At the Boltzmann equation in the hybrid HSE06 level, ZnCoFe4O8 (R3m) (temperature: 300) (remark: without scattering by spins) shows a Tr(κ$_{ph}$)/3 at 300 K at the HSE06 level of 13.9 W/(m K), a lowest directional lattice thermal conductivity at 300 K from the Boltzmann transport equation with HSE06 of 13.60 W/(m K) and a κ$_{ph}$ anisotropy ratio (max/min, 300 K, HSE06-BTE) of 1.07.

At the Boltzmann equation in the hybrid HSE06 level, CuCdAlTe$_{3}$ (C222$_{1}$) (temperature: 300) shows a Tr(κ$_{ph}$)/3 at 300 K at the HSE06 level of 4.28 W/(m K), a lowest directional lattice thermal conductivity at 300 K from the Boltzmann transport equation with HSE06 of 3.86 W/(m K), a κ$_{ph}$ anisotropy ratio (max/min, 300 K, HSE06-BTE) of 1.21, an average fractional linewidth Γ/ω at T = 300 K from the HSE06 phonon BTE of 1.37 % and a relative coherence contribution to the lattice thermal conductivity at 300 K (BTE, HSE06) of 2.14 %.

According to Boltzmann equation in the hybrid HSE06, AlCrO$_{3}$ (R$\bar{3}$) (temperature: 300) (remark: without scattering by spins) has a Tr(κ$_{ph}$)/3 at 300 K at the HSE06 level of 32.36 W/(m K), a lowest directional lattice thermal conductivity at 300 K from the Boltzmann transport equation with HSE06 of 31.79 W/(m K) and a κ$_{ph}$ anisotropy ratio (max/min, 300 K, HSE06-BTE) of 1.05.

At the Boltzmann equation in the hybrid HSE06 level, AgSbTe (Pnma) (temperature: 300) shows a Tr(κ$_{ph}$)/3 at 300 K at the HSE06 level of 1.38 W/(m K), a lowest directional lattice thermal conductivity at 300 K from the Boltzmann transport equation with HSE06 of 1.05 W/(m K), a κ$_{ph}$ anisotropy ratio (max/min, 300 K, HSE06-BTE) of 1.77, an average fractional linewidth Γ/ω at T = 300 K from the HSE06 phonon BTE of 4.90 % and a relative coherence contribution to the lattice thermal conductivity at 300 K (BTE, HSE06) of 6.00 %.

At the Boltzmann equation in the hybrid HSE06 level, ZnAlSbTe (Pmn2$_{1}$) (temperature: 300) shows a Tr(κ$_{ph}$)/3 at 300 K at the HSE06 level of 13.93 W/(m K), a lowest directional lattice thermal conductivity at 300 K from the Boltzmann transport equation with HSE06 of 13.27 W/(m K), a κ$_{ph}$ anisotropy ratio (max/min, 300 K, HSE06-BTE) of 1.11, a mean relative phonon linewidth at 300 K (HSE06) of 0.7 % and a relative coherence contribution to the lattice thermal conductivity at 300 K (BTE, HSE06) of 0.33 %.

At the Boltzmann equation in the hybrid HSE06 level, Ba$_{2}$HfTiO$_{6}$ (Fm$\bar{3}$m) (temperature: 300) shows a Tr(κ$_{ph}$)/3 at 300 K at the HSE06 level of 6.58 W/(m K), a lowest directional lattice thermal conductivity at 300 K from the Boltzmann transport equation with HSE06 of 6.58 W/(m K), a κ$_{ph}$ anisotropy ratio (max/min, 300 K, HSE06-BTE) of 1.00, a mean relative phonon linewidth at 300 K (HSE06) of 2.5 % and a relative coherence contribution to the lattice thermal conductivity at 300 K (BTE, HSE06) of 6.67 %.

According to Boltzmann equation in the hybrid HSE06, Cu$_{3}$MgFe$_{2}$O$_{8}$ (C2/m) (temperature: 300) (remark: without scattering by spins) has a Tr(κ$_{ph}$)/3 at 300 K at the HSE06 level of 24.9 W/(m K), a lowest directional lattice thermal conductivity at 300 K from the Boltzmann transport equation with HSE06 of 22.04 W/(m K) and a κ$_{ph}$ anisotropy ratio (max/min, 300 K, HSE06-BTE) of 1.25.

According to Boltzmann equation in the hybrid HSE06, Ti$_{2}$VO$_{4}$ (C2/m) (temperature: 300) (remark: without scattering by spins) has a Tr(κ$_{ph}$)/3 at 300 K at the HSE06 level of 18.17 W/(m K), a lowest directional lattice thermal conductivity at 300 K from the Boltzmann transport equation with HSE06 of 13.08 W/(m K) and a κ$_{ph}$ anisotropy ratio (max/min, 300 K, HSE06-BTE) of 1.65.

According to Boltzmann equation in the hybrid HSE06, YSbO$_{4}$ (P2$_{1}$/c) (temperature: 300) has a Tr(κ$_{ph}$)/3 at 300 K at the HSE06 level of 6.46 W/(m K), a lowest directional lattice thermal conductivity at 300 K from the Boltzmann transport equation with HSE06 of 5.30 W/(m K), a κ$_{ph}$ anisotropy ratio (max/min, 300 K, HSE06-BTE) of 1.53, an average fractional linewidth Γ/ω at T = 300 K from the HSE06 phonon BTE of 1.50 % and a relative coherence contribution to the lattice thermal conductivity at 300 K (BTE, HSE06) of 6.00 %.

At the Boltzmann equation in the hybrid HSE06 level, Cu$_{3}$Mg(OH)$_{6}$Cl$_{2}$ (R$\bar{3}$m) (temperature: 300) (remark: without scattering by spins) shows a Tr(κ$_{ph}$)/3 at 300 K at the HSE06 level of 6.3 W/(m K), a lowest directional lattice thermal conductivity at 300 K from the Boltzmann transport equation with HSE06 of 5.80 W/(m K) and a κ$_{ph}$ anisotropy ratio (max/min, 300 K, HSE06-BTE) of 1.27.

According to Boltzmann equation in the hybrid HSE06, HfVO$_{4}$ (P2/c) (temperature: 300) (remark: without scattering by spins) has a Tr(κ$_{ph}$)/3 at 300 K at the HSE06 level of 8.2 W/(m K), a lowest directional lattice thermal conductivity at 300 K from the Boltzmann transport equation with HSE06 of 6.05 W/(m K) and a κ$_{ph}$ anisotropy ratio (max/min, 300 K, HSE06-BTE) of 1.58.

According to Boltzmann equation in the hybrid HSE06+D3, Sn$_{2}$Te$_{3}$ (Pnma) (temperature: 300) (remark: without scattering by electrons) has a Tr(κ$_{ph}$)/3 at 300 K at the HSE06 level of 0.83 W/(m K), a lowest directional lattice thermal conductivity at 300 K from the Boltzmann transport equation with HSE06 of 0.36 W/(m K) and a κ$_{ph}$ anisotropy ratio (max/min, 300 K, HSE06-BTE) of 4.55.